Relaxed structures from a DFT study of Ga on Si's site near the interface of Si3N4 on the polar faces of Al0.25Ga0.75N

They can include metastable forms and reference structures, such as a clean host or a free molecule. Learned potentials proposed many of the starting structures, and made any amorphous part.

A periodic cell (Al20Ga56H21N146Si49, net moment 1 μB), relaxed in HSE06:
292
Lattice="11.4786 0 0 -0.4415 11.4701 0 -0.3003 -0.2072 23.7841" pbc="T T T"
N 10.252 1.197 0.519
N 0.097 6.579 0.535
N 9.219 4.372 0.694
N 7.043 1.943 0.784
N 3.91 2.649 0.809
N 6.113 4.972 0.755
N 10.597 9.653 0.83
N 4.272 11.076 0.812
N 0.822 3.481 0.854
N 8.335 7.343 0.885
N 5.262 8.008 0.947
N 2.145 8.867 0.874
N 7.506 10.391 0.876
N 1.663 0.393 0.983
N 3.14 5.768 0.957
Ga 8.786 2.466 1.258
Ga 10.18 7.829 1.312
Al 9.277 10.937 1.294
Ga 6.568 0.223 1.362
Al 0.441 1.654 1.398
Ga 5.739 3.139 1.41
Ga 2.644 4.052 1.448
Ga 11.008 4.835 1.396
Ga 7.865 5.543 1.428
Ga 1.83 7.019 1.379
Al 0.86 10.159 1.43
Ga 3.372 0.878 1.496
Al 4.797 6.238 1.454
Ga 7.016 8.627 1.5
Ga 3.915 9.297 1.526
N 9.234 10.922 3.218
N 6.545 0.18 3.329
N 0.377 1.741 3.3
N 8.808 2.501 3.259
N 10.988 4.826 3.308
N 10.12 7.819 3.278
N 0.872 10.062 3.342
N 3.504 0.947 3.421
N 5.685 3.299 3.358
N 2.604 4.034 3.4
N 7.843 5.533 3.351
N 4.847 6.309 3.375
N 1.754 7.093 3.375
N 6.972 8.605 3.419
N 3.911 9.308 3.442
Ga 1.695 0.426 3.94
Ga 10.109 1.224 3.942
Ga 7.017 1.984 3.919
Ga 9.22 4.275 3.946
Al 3.061 5.814 3.92
Ga 10.553 9.63 3.92
Ga 3.925 2.746 4.005
Ga 0.827 3.509 3.971
Al 6.109 5.04 3.971
Ga -0.018 6.593 3.986
Ga 8.345 7.332 3.959
Al 5.239 8.066 4.002
Al 2.148 8.839 4.002
Ga 7.467 10.42 3.955
Ga 4.369 11.13 4.032
N 3 5.844 5.848
N 1.693 0.458 5.906
N 10.097 1.225 5.895
N 6.991 1.952 5.893
N 3.899 2.753 5.94
N 0.776 3.546 5.924
N 9.253 4.301 5.896
N 6.113 5.041 5.855
N -0.034 6.56 5.937
N 8.336 7.361 5.898
N 5.2 8.129 5.883
N 2.162 8.852 5.901
N 10.533 9.65 5.876
N 7.424 10.455 5.91
N 4.375 11.131 5.983
Al 6.551 0.213 6.529
Ga 8.762 2.5 6.509
Ga 5.676 3.259 6.528
Ga 2.568 4.056 6.52
Al 10.98 4.807 6.522
Ga 7.877 5.563 6.491
Ga 4.777 6.323 6.505
Al 1.717 7.097 6.487
Ga 10.109 7.875 6.53
Ga 6.98 8.645 6.496
Al 3.894 9.365 6.511
Ga 9.21 10.916 6.541
Ga 3.454 0.963 6.56
Ga 0.382 1.739 6.559
Ga 0.826 10.143 6.552
N 6.527 0.231 8.431
N 10.97 4.812 8.419
N 7.814 5.574 8.425
N 1.701 7.117 8.377
N 6.935 8.642 8.439
N 3.904 9.345 8.403
N 3.409 1.016 8.521
N 0.399 1.714 8.53
N 8.743 2.52 8.453
N 5.622 3.302 8.484
N 2.591 4.026 8.476
N 4.813 6.337 8.466
N 10.086 7.928 8.473
N 0.827 10.205 8.525
N 9.2 10.928 8.494
Ga 9.177 4.331 9.031
Al 6.094 5.056 9.038
Ga -0.061 6.625 9.034
Ga 8.297 7.377 9.021
Al 5.209 8.117 9.016
Ga 10.068 1.251 9.11
Ga 6.967 2.015 9.089
Al 3.881 2.779 9.08
Ga 0.817 3.535 9.119
Ga 2.999 5.84 9.068
Ga 2.136 8.875 9.111
Ga 7.416 10.422 9.079
Ga 4.297 11.148 9.05
Al 1.7 0.469 9.165
Ga 10.542 9.707 9.2
N 6.1 5.043 10.929
N 8.309 7.414 10.932
N 5.184 8.14 10.901
N 3.87 2.804 10.975
N 9.152 4.351 10.957
N 2.926 5.886 11.006
N -0.061 6.679 10.961
N 7.409 10.437 11.037
N 4.239 11.079 10.989
N 1.665 0.481 11.095
N 10.034 1.323 11.055
N 7.005 2.01 11.062
N 0.771 3.527 11.109
N 2.144 8.84 11.084
N 10.527 9.782 11.225
Ga 10.924 4.9 11.528
Ga 4.748 6.329 11.503
Ga 6.445 0.186 11.579
Al 0.322 1.738 11.639
Al 8.753 2.615 11.579
Ga 5.635 3.276 11.601
Ga 7.82 5.665 11.604
Ga 10.049 7.934 11.64
Ga 6.954 8.631 11.573
Al 3.892 9.303 11.601
Ga 3.461 1.006 11.662
Ga 2.553 4.096 11.721
Al 1.63 7.105 11.683
Ga 9.097 11.055 11.761
Ga 0.91 10.147 11.885
H 3.776 1.21 13.247
H 0.21 1.53 13.214
N 6.051 0.016 13.403
N 8.9 2.992 13.384
N 10.725 5.252 13.448
N 4.955 6.203 13.386
N 8.008 5.832 13.531
N 9.91 7.869 13.544
N 6.926 8.359 13.467
N 2.842 4.372 13.586
N 1.324 7.199 13.555
N 3.986 8.749 13.56
N 5.488 3.224 13.691
N 8.95 0.027 13.826
H 6.447 3.493 13.931
H -0.099 4.577 13.874
Si 9.087 4.619 13.94
H 4.179 9.687 13.942
N 1.503 9.864 13.859
Si 5.428 7.695 14.038
Si 4.431 4.778 14.114
Si -0.285 6.883 14.124
Si 8.31 7.483 14.083
Si 5.521 1.401 14.336
H 0.371 2.667 14.263
Si 2.323 8.372 14.342
H 9.246 11.011 14.38
Si 8.767 1.754 14.548
Si 6.879 11.211 14.521
N 0.47 3.418 14.957
N 7.169 1.447 15.088
Si 2.078 3.974 15.055
Si 0.798 10.612 15.155
N 1.398 0.826 15.4
N 4.525 0.591 15.622
N 3.271 2.827 15.623
N 9.151 4.348 15.6
N 10.574 10.654 15.584
N 5.621 7.724 15.736
N 10.011 1.847 15.772
N 4.526 5.019 15.815
N 8.357 7.942 15.822
N -0.46 6.808 15.87
N 6.476 10.272 15.88
Si 2.925 1.263 16.039
Si 10.547 3.458 15.999
N 2.749 8.013 16.037
Si -0.218 0.806 16.189
H 8.993 5.117 16.237
N 1.854 5.254 16.233
Si 6.895 8.662 16.459
H 6.581 2.462 16.55
Si 4.497 3.519 16.616
Si 5.043 11.013 16.657
Si 9.75 7.615 16.779
Si 4.349 7.979 16.783
N 1.18 10.007 16.784
Si 3.339 5.481 17.024
Si 0.418 5.735 16.98
N 5.917 2.885 17.22
Si -0.462 10.202 17.197
N 4.097 9.675 17.284
N 11.03 4.144 17.462
Si 2.422 9.145 17.45
N 2.598 1.344 17.709
H 6.844 6.015 17.779
N 11.229 0.296 17.929
N 9.436 6.4 17.928
N 10.233 8.921 17.851
N 6.239 0.411 17.976
N 3.545 4.02 17.987
N 4.017 6.721 17.977
H 2.054 0.603 18.124
N 6.583 8.674 18.157
N 0.643 6.699 18.402
Si 5.926 1.914 18.622
Si 2.837 2.674 18.716
Si 7.992 6.019 18.693
Si 10.096 3.796 18.934
Ga 5.965 10.414 19.054
N 9.656 2.139 19.157
Si 10.645 6.377 19.193
N 2.133 8.768 19.218
N 8.473 4.479 19.276
Si 10.396 0.597 19.446
H 8.711 2.155 19.532
N 4.277 2.03 19.607
Si 10.221 9.198 19.574
Si 4.272 6.17 19.662
Si 1.622 7.187 19.782
Si 6.507 8.093 19.799
N 9.162 10.55 19.818
N 1.646 2.956 19.92
N -0.403 4.854 19.908
N 5.457 4.848 20.019
N 4.311 10.58 20.002
N 6.606 2.574 20.077
N 2.59 5.77 20.098
N 10.057 7.624 20.136
N 7.585 6.833 20.2
N 2.294 0.255 20.311
Si 7.188 4.188 20.329
N 4.87 7.686 20.331
Si 3.981 0.499 20.497
Si 1.264 4.579 20.478
N 0.069 9.801 20.513
Si 1.754 9.979 20.48
Si 5.045 3.264 20.574
N 6.733 9.621 20.585
Si 1.304 1.511 20.942
H -0.304 10.591 21.041
N -0.308 0.923 21.095
Si 4.344 9.186 21.05
Si 8.214 10.144 21.248
Si 8.911 7.309 21.335
N 0.79 7.26 21.416
H 0.286 8.148 21.416
N 2.786 9.595 21.866
N 8.631 0.284 21.985
N 7.4 4.309 22.067
N 8.743 8.783 22.127
N 4.185 0.818 22.2
N 4.587 3.481 22.197
N 0.901 4.749 22.188
N 9.658 5.931 22.215
Si 9.98 1.269 22.442
N 1.782 2.203 22.445
N 10.213 3.021 22.423
H 5.412 6.026 22.368
H 7.795 0.53 22.511
Si -0.058 6.153 22.5
N 5.188 9.623 22.494
Si 9.034 4.356 22.715
Si 5.79 4.671 22.793
Si 3.51 2.271 22.88
Si 0.481 3.291 22.916
Si 3.865 10.704 22.867
H 1.937 8.689 23.634
H 10.204 9.388 23.588
H 8 7.265 23.659
H 4.988 7.93 23.715
H 7.085 10.041 23.657

A periodic cell (Al20Ga56H21N146Si49, charge -1), relaxed in HSE06:
292
Lattice="11.4786 0 0 -0.4415 11.4701 0 -0.3003 -0.2072 23.7841" pbc="T T T"
N 10.199 1.224 0.501
N 0.06 6.612 0.531
N 9.186 4.406 0.693
N 6.078 5.006 0.747
N 6.994 1.968 0.79
N 3.863 2.691 0.82
N 10.555 9.688 0.828
N 4.183 11.11 0.838
N 0.77 3.522 0.862
N 8.299 7.375 0.88
N 2.097 8.896 0.907
N 7.444 10.419 0.861
N 3.099 5.795 0.977
N 5.216 8.045 0.951
N 1.599 0.446 1.074
Ga 8.732 2.491 1.25
Ga 6.46 0.235 1.307
Ga 10.146 7.861 1.302
Al 9.217 10.961 1.275
Al 0.382 1.7 1.412
Ga 5.692 3.17 1.399
Ga 2.604 4.077 1.45
Ga 10.971 4.876 1.399
Ga 7.825 5.574 1.421
Al 4.76 6.282 1.435
Ga 1.801 7.067 1.366
Al 0.831 10.192 1.432
Ga 3.333 0.906 1.502
Ga 6.958 8.655 1.489
Ga 3.867 9.338 1.534
N 9.194 10.943 3.206
N 6.504 0.199 3.315
N 0.322 1.78 3.317
N 8.77 2.522 3.255
N 10.952 4.853 3.313
N 7.812 5.552 3.348
N 10.087 7.841 3.272
N 3.469 0.975 3.441
N 5.651 3.322 3.356
N 2.568 4.054 3.407
N 4.82 6.328 3.372
N 1.721 7.111 3.383
N 6.943 8.622 3.417
N 0.831 10.082 3.359
N 3.878 9.326 3.468
Ga 1.656 0.453 3.913
Ga 10.065 1.241 3.938
Ga 6.977 1.994 3.896
Ga 9.188 4.292 3.938
Al 3.032 5.834 3.904
Ga 8.315 7.353 3.949
Ga 10.516 9.653 3.911
Ga 7.423 10.443 3.935
Ga 3.893 2.766 4.003
Ga 0.793 3.537 3.973
Al 6.077 5.058 3.962
Ga -0.046 6.618 3.981
Al 5.207 8.085 3.993
Al 2.116 8.859 3.997
Ga 4.334 11.15 4.024
N 2.984 5.85 5.844
N 1.67 0.468 5.901
N 10.072 1.23 5.895
N 6.969 1.957 5.885
N 3.88 2.762 5.945
N 0.757 3.555 5.929
N 9.233 4.305 5.894
N 6.095 5.046 5.852
N -0.054 6.567 5.938
N 8.317 7.367 5.894
N 5.183 8.133 5.884
N 2.14 8.859 5.905
N 10.506 9.657 5.873
N 7.401 10.462 5.902
N 4.354 11.139 5.987
Al 6.529 0.217 6.52
Ga 0.362 1.743 6.548
Ga 8.737 2.503 6.499
Ga 5.658 3.261 6.52
Ga 2.553 4.063 6.516
Al 10.961 4.812 6.515
Ga 7.858 5.568 6.48
Ga 4.76 6.327 6.496
Al 1.702 7.102 6.477
Ga 10.091 7.881 6.519
Ga 6.961 8.652 6.485
Al 3.877 9.371 6.502
Ga 0.806 10.152 6.535
Ga 9.185 10.919 6.532
Ga 3.433 0.968 6.55
N 6.52 0.223 8.43
N 8.734 2.51 8.448
N 10.966 4.801 8.413
N 7.808 5.565 8.42
N 1.701 7.106 8.371
N 6.929 8.636 8.435
N 3.901 9.339 8.401
N 3.403 1.006 8.521
N 0.393 1.707 8.525
N 5.616 3.29 8.483
N 2.589 4.017 8.477
N 4.809 6.326 8.462
N 10.082 7.92 8.467
N 0.821 10.198 8.517
N 9.19 10.921 8.489
Ga 9.174 4.32 9.017
Al 6.089 5.042 9.031
Ga -0.062 6.614 9.014
Ga 8.292 7.369 9.006
Al 5.204 8.104 9.007
Ga 10.063 1.242 9.098
Ga 6.96 2.003 9.085
Al 3.878 2.765 9.081
Ga 0.817 3.524 9.111
Ga 2.999 5.828 9.064
Ga 2.132 8.868 9.096
Ga 7.407 10.416 9.075
Ga 4.293 11.141 9.052
Al 1.696 0.459 9.157
Ga 10.538 9.7 9.184
N 9.166 4.324 10.943
N 6.108 5.013 10.924
N -0.044 6.654 10.941
N 8.319 7.391 10.917
N 5.192 8.111 10.896
N 10.041 1.301 11.046
N 3.88 2.777 10.981
N 2.939 5.86 11.007
N 7.411 10.42 11.04
N 4.249 11.059 10.999
N 1.669 0.459 11.088
N 7.013 1.985 11.062
N 0.788 3.505 11.107
N 2.154 8.822 11.071
N 10.536 9.763 11.211
Ga 10.94 4.876 11.51
Ga 4.761 6.298 11.507
Ga 6.449 0.167 11.601
Al 0.329 1.715 11.631
Al 8.762 2.589 11.566
Ga 5.645 3.244 11.607
Ga 7.834 5.633 11.579
Ga 10.071 7.909 11.604
Ga 6.964 8.608 11.558
Al 3.901 9.278 11.594
Ga 3.46 0.981 11.68
Ga 2.571 4.073 11.732
Al 1.646 7.085 11.663
Ga 9.107 11.031 11.751
Ga 0.921 10.125 11.877
H 0.215 1.506 13.207
H 3.737 1.148 13.267
N 6.078 -0.003 13.439
N 8.924 2.956 13.371
N 10.764 5.211 13.433
N 4.988 6.153 13.392
N 8.045 5.785 13.498
N 1.362 7.164 13.532
N 9.956 7.824 13.499
N 6.957 8.315 13.45
N 4.02 8.709 13.547
N 2.898 4.32 13.598
N 5.533 3.171 13.706
N 8.985 -0.004 13.823
N 1.541 9.832 13.842
H 6.499 3.435 13.925
H -0.054 4.54 13.856
Si 9.126 4.58 13.921
H 4.215 9.643 13.938
Si 8.359 7.432 14.023
Si 5.459 7.651 14.024
Si 4.488 4.72 14.134
Si -0.243 6.846 14.1
H 0.423 2.643 14.262
Si 2.352 8.339 14.331
Si 5.575 1.363 14.416
H 9.291 10.98 14.366
Si 8.818 1.725 14.543
Si 6.922 11.19 14.539
N 0.526 3.391 14.958
N 7.233 1.414 15.122
Si 2.14 3.925 15.071
Si 0.87 10.589 15.152
N 1.472 0.802 15.389
N 3.343 2.773 15.635
N 9.196 4.321 15.583
N 10.646 10.634 15.568
N 4.613 0.535 15.735
N 10.07 1.826 15.746
N 5.654 7.694 15.726
N 8.425 7.875 15.735
N 4.602 4.95 15.838
N -0.403 6.781 15.846
N 6.567 10.246 15.913
Si 10.597 3.439 15.993
N 2.762 7.996 16.014
Si 2.988 1.216 16.084
Si -0.152 0.789 16.161
H 9.045 5.098 16.213
N 1.916 5.217 16.237
Si 6.985 8.598 16.354
H 6.623 2.37 16.626
Si 4.554 3.455 16.663
Si 9.797 7.587 16.737
Si 4.34 7.937 16.736
N 1.258 10.002 16.791
Si 5.126 10.923 16.799
Si 3.4 5.424 17.041
Si 0.477 5.72 16.977
Si -0.385 10.193 17.19
N 5.939 2.759 17.289
N 4.169 9.582 17.323
N 11.071 4.134 17.451
Si 2.467 9.123 17.525
N 2.607 1.345 17.728
H 6.878 5.999 17.75
N 10.243 8.922 17.791
N -0.235 0.293 17.895
N 9.479 6.385 17.898
N 4.067 6.692 17.95
N 3.585 3.982 18.002
N 6.394 0.282 18.131
N 6.983 8.665 18.056
H 2.167 0.577 18.215
N 0.679 6.689 18.389
Si 5.976 1.817 18.721
Si 8.035 6.003 18.659
Ga 7.18 10.471 18.727
Si 2.865 2.654 18.758
Si 10.127 3.815 18.92
N 9.682 2.15 19.108
Si 10.68 6.392 19.177
N 2.116 8.758 19.23
N 8.491 4.472 19.266
Si 10.452 0.629 19.418
Si 10.241 9.207 19.508
N 4.321 2.017 19.625
H 8.782 2.185 19.582
Si 6.572 8.08 19.636
Si 4.32 6.224 19.665
N 9.015 10.582 19.684
Si 1.645 7.219 19.8
N 1.668 3.003 19.943
N -0.387 4.873 19.903
N 5.477 4.854 20.019
N 6.64 2.575 20.131
N 2.63 5.812 20.114
N 7.62 6.833 20.146
N 10.063 7.651 20.102
N 3.942 10.504 20.112
N 4.991 7.752 20.206
N 2.237 0.372 20.259
Si 7.192 4.208 20.327
N 0.073 9.902 20.323
N 6.664 9.669 20.43
Si 1.294 4.62 20.49
Si 3.911 0.535 20.576
Si 5.061 3.267 20.592
Si 1.88 10.057 20.564
Si 4.942 9.415 20.938
Si 1.274 1.55 20.96
H -0.299 10.584 20.981
N 11.117 0.941 21.084
Si 8.91 7.311 21.288
Si 8.126 10.15 21.272
N 0.774 7.283 21.405
H 0.355 8.213 21.433
N 8.58 0.29 21.968
N 7.381 4.359 22.067
N 8.686 8.794 22.065
N 4.151 0.843 22.248
N 4.557 3.512 22.198
N 0.881 4.785 22.194
N 9.643 5.963 22.2
N 2.197 9.875 22.222
Si 9.937 1.296 22.434
N 10.175 3.05 22.412
H 5.379 6.066 22.36
H 7.739 0.537 22.489
N 1.723 2.233 22.471
Si -0.071 6.193 22.497
N 4.984 9.639 22.572
Si 9.007 4.392 22.715
Si 5.755 4.709 22.782
Si 3.48 2.278 22.888
Si 0.446 3.328 22.922
Si 3.619 10.596 22.852
H 1.871 8.862 23.645
H 10.226 9.441 23.587
H 7.954 7.277 23.653
H 4.902 8.102 23.728
H 6.935 10.068 23.652

A periodic cell (Al20Ga56H21N146Si49, charge -1), relaxed in HSE06:
292
Lattice="11.4786 0 0 -0.4415 11.4701 0 -0.3003 -0.2072 23.7841" pbc="T T T"
H 7.279 10.345 0.026
N 10.21 1.209 0.5
N 0.048 6.632 0.54
N 9.183 4.408 0.687
N 7.004 1.985 0.82
N 3.849 2.723 0.845
N 0.763 3.525 0.847
N 6.098 5.031 0.765
N 2.131 8.906 0.848
N 10.571 9.687 0.832
N 4.313 11.086 0.786
N 8.312 7.377 0.921
N 5.25 8.047 0.917
N 1.645 0.423 0.976
N 3.108 5.811 0.977
N 7.478 10.428 1.014
Ga 8.759 2.5 1.246
Ga 10.147 7.861 1.327
Al 9.257 10.975 1.318
Ga 6.544 0.278 1.429
Ga 3.375 0.9 1.436
Al 0.412 1.685 1.367
Ga 5.701 3.199 1.4
Ga 10.96 4.876 1.393
Ga 7.843 5.578 1.436
Ga 1.793 7.056 1.371
Al 0.845 10.194 1.423
Ga 2.588 4.096 1.459
Al 4.775 6.273 1.451
Ga 6.996 8.639 1.538
Ga 3.909 9.337 1.495
N 9.233 10.94 3.241
N 0.363 1.761 3.284
N 8.799 2.519 3.262
N 10.97 4.849 3.311
N 10.107 7.844 3.294
N 0.866 10.078 3.333
N 6.532 0.208 3.38
N 3.5 0.959 3.389
N 5.668 3.326 3.363
N 2.581 4.057 3.409
N 7.832 5.551 3.366
N 4.834 6.333 3.376
N 1.737 7.117 3.373
N 3.902 9.324 3.424
N 6.953 8.617 3.452
Ga 1.692 0.45 3.914
Ga 10.102 1.244 3.944
Ga 7.004 2.017 3.927
Ga 9.208 4.29 3.949
Al 3.047 5.833 3.913
Ga 10.55 9.649 3.93
Ga 3.909 2.759 3.989
Ga 0.808 3.526 3.966
Al 6.095 5.06 3.974
Ga -0.029 6.611 3.99
Ga 8.335 7.345 3.973
Al 5.221 8.082 4.012
Al 2.143 8.856 3.997
Ga 7.458 10.437 3.969
Ga 4.349 11.146 4.036
N 3.001 5.845 5.845
N 1.696 0.461 5.891
N 10.098 1.228 5.898
N 6.99 1.959 5.902
N 3.897 2.752 5.931
N 0.776 3.546 5.922
N 9.254 4.301 5.902
N 6.11 5.044 5.859
N -0.03 6.559 5.942
N 8.337 7.361 5.912
N 5.194 8.131 5.893
N 2.166 8.853 5.898
N 10.537 9.652 5.883
N 7.425 10.456 5.923
N 4.37 11.13 5.987
Al 6.55 0.214 6.531
Ga 8.763 2.499 6.514
Ga 5.671 3.259 6.532
Ga 2.571 4.053 6.519
Al 10.984 4.803 6.523
Ga 7.876 5.559 6.496
Ga 4.775 6.321 6.512
Al 1.723 7.095 6.487
Ga 10.114 7.874 6.533
Ga 6.978 8.645 6.503
Al 3.896 9.365 6.521
Ga 0.832 10.147 6.546
Ga 9.213 10.916 6.545
Ga 3.454 0.965 6.563
Ga 0.387 1.738 6.556
N 6.536 0.215 8.435
N 10.989 4.789 8.417
N 7.826 5.551 8.43
N 1.723 7.095 8.377
N 6.944 8.625 8.446
N 3.919 9.328 8.41
N 3.421 1 8.523
N 0.414 1.699 8.526
N 8.755 2.5 8.455
N 5.63 3.282 8.488
N 2.608 4.006 8.479
N 4.825 6.313 8.47
N 10.104 7.91 8.473
N 0.843 10.189 8.517
N 9.21 10.912 8.495
Ga 9.197 4.309 9.03
Al 6.105 5.03 9.048
Ga -0.041 6.601 9.026
Ga 8.312 7.357 9.014
Al 5.22 8.089 9.025
Ga 10.085 1.233 9.111
Ga 6.978 1.997 9.096
Al 3.895 2.757 9.101
Ga 0.84 3.514 9.13
Ga 3.017 5.814 9.086
Ga 2.151 8.857 9.11
Ga 7.425 10.408 9.087
Ga 4.309 11.132 9.064
Al 1.714 0.451 9.165
Ga 10.557 9.693 9.195
N 6.125 4.995 10.938
N -0.024 6.638 10.947
N 8.338 7.376 10.918
N 5.203 8.083 10.908
N 3.896 2.764 10.997
N 9.19 4.31 10.951
N 2.954 5.841 11.028
N 7.426 10.408 11.047
N 4.261 11.044 11
N 1.677 0.446 11.081
N 10.061 1.29 11.052
N 7.032 1.978 11.064
N 0.81 3.493 11.122
N 2.169 8.805 11.075
N 10.551 9.752 11.21
Ga 10.961 4.863 11.533
Ga 4.775 6.267 11.543
Ga 6.46 0.163 11.601
Al 0.348 1.703 11.644
Al 8.782 2.577 11.582
Ga 5.661 3.226 11.635
Ga 7.854 5.617 11.585
Ga 10.091 7.895 11.604
Ga 6.977 8.59 11.56
Al 3.918 9.262 11.601
Ga 3.465 0.963 11.701
Al 1.661 7.071 11.679
Ga 2.593 4.056 11.777
Ga 9.123 11.023 11.768
Ga 0.936 10.114 11.878
H 0.237 1.497 13.22
H 3.665 1.108 13.275
N 6.09 0.013 13.429
N 8.948 2.941 13.384
N 4.994 6.096 13.43
N 6.963 8.262 13.436
N 10.788 5.2 13.455
N 8.069 5.761 13.494
N 1.374 7.159 13.546
N 9.975 7.809 13.49
N 4.037 8.687 13.54
N 2.921 4.287 13.647
N 5.552 3.138 13.732
N 9.02 -0.009 13.808
N 1.552 9.831 13.821
H -0.031 4.533 13.885
Si 9.146 4.562 13.935
H 4.251 9.614 13.94
H 6.518 3.402 13.953
Si 8.38 7.407 14.011
Si 5.466 7.607 14.023
Si -0.231 6.843 14.123
Si 4.519 4.659 14.207
H 0.435 2.643 14.312
Si 2.368 8.345 14.322
H 9.317 10.972 14.366
Si 5.615 1.35 14.463
Si 6.95 11.176 14.501
Si 8.842 1.717 14.567
N 0.533 3.393 15.004
N 7.265 1.385 15.133
Si 2.148 3.919 15.121
Si 0.886 10.602 15.127
N 1.517 0.805 15.384
N 10.662 10.655 15.55
N 9.195 4.317 15.6
N 4.64 0.497 15.744
N 3.336 2.765 15.7
N 5.654 7.639 15.718
N 8.449 7.85 15.707
N 10.095 1.835 15.771
N 6.579 10.159 15.795
N 4.654 4.867 15.929
N -0.409 6.799 15.87
Si 10.604 3.457 16.035
N 2.797 8.043 16.004
Si 3.018 1.198 16.134
Si -0.099 0.811 16.154
H 9.023 5.102 16.212
N 1.913 5.269 16.238
Si 6.998 8.546 16.303
Si 4.371 7.941 16.747
Si 4.496 3.384 16.828
Si 9.784 7.596 16.765
N 1.271 10.014 16.756
Si 5.255 10.896 16.775
H 6.391 2.127 16.946
Si 0.466 5.759 17.009
Si 3.4 5.425 17.051
Si -0.377 10.203 17.172
N 4.221 9.592 17.356
N 11.061 4.21 17.475
Si 2.505 9.162 17.452
N 5.657 2.449 17.578
H 6.819 5.947 17.705
N 2.601 1.363 17.786
N 10.288 8.923 17.816
N 6.741 0.232 17.931
N -0.132 0.327 17.872
N 9.408 6.429 17.951
N 4.034 6.717 17.952
N 7.016 8.583 17.983
N 3.455 4.032 18.052
H 2.059 0.618 18.196
N 0.605 6.755 18.439
Ga 7.433 10.409 18.641
H 8.732 2.127 18.723
Si 7.933 5.997 18.66
Si 2.682 2.735 18.798
Si 10.074 3.884 18.929
Si 5.865 1.307 18.985
N 9.693 2.202 19.039
N 8.383 4.431 19.221
Si 10.574 6.516 19.234
N 2.12 8.844 19.195
Si 10.422 0.674 19.335
Si 10.16 9.307 19.547
N 9.111 10.676 19.504
Si 6.497 8.11 19.566
Si 4.275 6.289 19.676
N 5.008 -0.067 19.844
Si 1.61 7.264 19.79
N 1.329 3.025 19.852
N 10.958 4.982 19.937
N 3.85 2.29 19.958
N 5.427 4.912 20.032
N 2.563 5.854 20.128
N 7.506 6.844 20.123
N 4.886 7.899 20.147
N 6.411 2.494 20.217
N 9.919 7.768 20.191
N 6.627 9.695 20.215
Si 7.117 4.063 20.295
N 2.174 0.319 20.375
Si 1.147 4.66 20.475
N 0.043 9.857 20.519
Si 1.771 10.057 20.455
Si 4.914 3.372 20.609
Si 3.805 0.736 20.666
Si 4.845 9.735 20.681
Si 1.173 1.597 20.937
H -0.323 10.672 21.022
N 11.05 0.939 21.058
Si 8.699 7.365 21.325
N 0.718 7.351 21.416
H 0.194 8.226 21.378
N 3.179 9.883 21.55
Si 7.297 10.063 21.759
N 7.357 4.317 22.043
N 8.412 0.257 22.051
N 0.789 4.823 22.193
N 9.559 6.014 22.222
N 8.231 8.717 22.219
N 4.089 0.949 22.348
N 4.521 3.646 22.269
N 5.569 10.16 22.307
H 7.609 0.789 22.399
Si 9.84 1.246 22.387
N 1.7 2.305 22.422
N 10.122 3.03 22.402
H 5.479 6.145 22.398
Si -0.158 6.231 22.489
Si 8.97 4.399 22.691
Si 5.776 4.753 22.787
Si 4.083 10.834 22.813
Si 3.444 2.419 22.906
Si 0.383 3.347 22.903
H 1.902 8.69 23.612
H 10.209 9.457 23.593
H 7.964 7.357 23.695
H 4.981 7.898 23.682
